Calculated properties

Na6Ge2S7 in C2/c was studied in DFT-r2SCAN, where its main component Vzz of the EFG tensor at Ge equals 5.29 ×10²¹ V/m², its germanium electric field gradient (EFG) asymmetry parameter equals 0.28, its Ge quadrupolar coupling magnitude equals 25.1 MHz and its position of the highest-frequency peak in the germanium NQR spectrum equals 4.16 MHz.
Within DFT-r2SCAN, MgNiRhZn in F-43m (remark: metallic, and in good metals electrons carry most of the heat) is found to have a K/μ of 2.22, a longitudinal sound velocity of 5.45 km s⁻¹, a S-wave velocity VS of 2.89 km s⁻¹, an average elastic wave velocity vm of 3.23 km s⁻¹, a T_Debye of 407 K and a minimum lattice thermal conductivity κ_min of 1.1 W/mK.
Zn7Mg12Sr2 in P-6 was studied in DFT-r2SCAN, where its volume per atom equals 22.0 A^3/atom.
buckhornite (AuBiPb2Te2S3) was studied in r²SCAN+rVV10, where its DOS(EF) equals 0.071 per eV per atom.
CuC2O2N2H10Cl2 in P-1 was studied in r²SCAN+rVV10, where its maximum spin moment within an atomic sphere equals 0.61 Bohr magnetons.
AlZn3Sr4 in Pmm2 was studied in DFT-r2SCAN, where its dNN(Zn–Al) equals 2.54 Å, its minimum Zn–Zn interatomic distance equals 2.54 Å, its dNN(Sr–Zn) equals 3.28 Å and its dNN(Sr–Al) equals 3.31 Å.
AlMn4SiC2 in P-6m2 was studied in DFT-r2SCAN, where its main component Vzz of the EFG tensor at Al equals -2.47 ×10²¹ V/m², its aluminum electric field gradient (EFG) asymmetry parameter equals 0.00, its Al quadrupolar coupling magnitude equals 8.75 MHz, its position of the highest-frequency peak in the aluminum NQR spectrum equals 2.63 MHz, its main component Vzz of the EFG tensor at Si equals -6.29 ×10²¹ V/m² and its silicon electric field gradient (EFG) asymmetry parameter equals 0.00.
Ti2ZnIn in P4/mmm was studied in DFT-r2SCAN, where its Ti 3d orbital occupancy per atom equals 3.0, its occupied Ti 3d band centre relative to EF equals -1.58 eV, its Zn 3d orbital occupancy per atom equals 9.9, its occupied Zn 3d band centre relative to EF equals -7.32 eV, its In 5s orbital occupancy per atom equals 1.3 and its occupied In 5s band centre relative to EF equals -6.39 eV.
BaPbO3 (barium metaplumbate) in Imma was studied in r²SCAN shifted to the HSE06 gap, where its RI (long-wavelength limit) equals 2.60, its electronic part of the relative permittivity (εel) equals 6.73, its n(589 nm) equals 2.34, its static electronic birefringence equals 0.050, its Δn(589 nm) equals 0.063 and its threshold energy for direct absorption of 1 per micrometer equals 1.05 eV.
Al3In2IrSc3 in P-62m was studied in DFT-r2SCAN, where its wavelength of the dip in reflectivity equals 420 nm and its reflectance at the dip minimum equals 41 %.
Nb15IrS32 in P1 was studied in r²SCAN+rVV10, where its net magnetization equals 0.00 Bohr magnetons per atom.
Within DFT-r2SCAN, Al10Fe2Yb in Cmcm is found to have a Fermi-level DOS including spin-orbit effects of 0.54 per eV per atom.
Ga6Ni10B in P-31m was studied in DFT-r2SCAN, where its reflectance at a wavelength of 450 nm equals 41 %, its reflectance at a wavelength of 550 nm equals 47 %, its reflectance at a wavelength of 633 nm equals 51 % and its reflectance at a wavelength of 650 nm equals 52 %.
Within DFT-r2SCAN, the Mössbauer hyperfine parameters of 119Sn in SnZn2La2 in Cmmm is found to have a Sn Mössbauer isomer shift with respect to CaSnO3 or SnO2 of 1.79 mm/s, an electric quadrupole splitting at the tin nucleus of -0.48 mm/s, a main component Vzz of the EFG tensor at Sn of 5.73 ×10²¹ V/m² and a tin electric field gradient (EFG) asymmetry parameter of 0.10.
Within r²SCAN+U shifted to the HSE06 gap, In2CeRbI6 in R3 is found to have a RI (long-wavelength limit) of 1.94, an electronic part of the relative permittivity (εel) of 3.75, a n(589 nm) of 2.01, a static electronic birefringence of 0.020, a Δn(589 nm) of 0.027 and an Abbe number of 17.
Within DFT-r2SCAN, Zn2Cu3Ta in P4/mmm is found to have an ε′(633 nm) of -11 and an imaginary part of the dielectric function at 633 nm of 6.5.
The 193Ir Mössbauer spectrum of Ca13Ir2 in P-1 was studied in DFT-r2SCAN, where its iridium isomer shift referenced to metallic iridium equals 2.98 mm/s.
Within DFT-r2SCAN, CrTi5 in Cmmm is found to have a DOS(EF) of 0.84 per eV per atom.
Within r²SCAN+U, Ni3Fe2SbP6O24 in R3 is found to have a log-log slope of magnetic moment versus volume of 0.30 and a modulus of hydrostatic compression of 136 GPa.
AlVHf in Imma was studied in DFT-r2SCAN, where its minimum V–V interatomic distance equals 2.62 Å, its minimum Al–Al interatomic distance equals 2.64 Å and its dNN(Hf–V) equals 3.05 Å.
CrTl2Cl4 in I4/mmm was studied in r²SCAN+U+rVV10, where its magnitude of the Cr spin magnetic moment with spin-orbit coupling equals 3.49 Bohr magnetons and its spin contribution to the total magnetic moment with SOC equals 4.00 μB per formula unit.
Within r²SCAN + SOC, Ac2UO6 in Immm is found to have a spin-orbit-induced spin splitting in the valence band of 0.00 meV, a spin-splitting parameter α of the valence band of 0.00 eV Å, a conduction-band spin splitting of 0.00 meV and a k-linear conduction-band spin-splitting coefficient of 0.00 eV Å.
AuPdSr in Imma was studied in DFT-r2SCAN, where its ε′(633 nm) equals -6.0 and its imaginary part of the dielectric function at 633 nm equals 19.
C15H10BrHgI2N3O in P21/m was studied in r²SCAN+rVV10, where its average Bader volume of Br equals 37.9 Å³.
Within r²SCAN+U, CoMgGe2O6 in P-1 is found to have an electron DOS effective mass of 0.37 m0, an effective density of states in the conduction band at room temperature of 5.6e+18 cm^-3, a splitting between the lowest CB and the next like-spin CB of 1.02 eV, an effective mass of holes of 33 m0, a m*_DOS,h of 16 m0 and a 300 K effective density of valence-band states NV of 1.6e+21 cm^-3.
Within r²SCAN+rVV10, Ta3In2Se6 in P-6m2 is found to have a volume per atom of 22.5 A^3/atom.
Within r²SCAN+rVV10, Ba2SiSe2S2 in P21/m is found to have a K/μ of 1.99, a longitudinal sound velocity of 3.47 km s⁻¹, a S-wave velocity VS of 1.90 km s⁻¹, an average elastic wave velocity vm of 2.12 km s⁻¹, a T_Debye of 208 K and a minimum lattice thermal conductivity κ_min of 0.44 W/mK.
Within DFT-r2SCAN, Ga3Zn in Cmmm is found to have a volume per atom of 16.9 A^3/atom.
Within DFT-r2SCAN, AlTi4Si7 in I-4m2 is found to have a minimum Si–Si interatomic distance of 2.40 Å, a dNN(Al–Si) of 2.52 Å and a dNN(Ti–Si) of 2.57 Å.
Within r²SCAN+rVV10, K2FeVS4 in Fddd is found to have a net magnetization of 0.00 Bohr magnetons per atom.
Within DFT-HSE06, corkite (PbFe3PO14SH6) is found to have a calculated band gap Eg of 3.74 eV.
BaPd2Al2 in I4/mmm was studied in DFT-r2SCAN, where its imaginary part of the interband dielectric function at 3 eV equals 4.0 and its imaginary part of the interband dielectric function at 5 eV equals 3.7.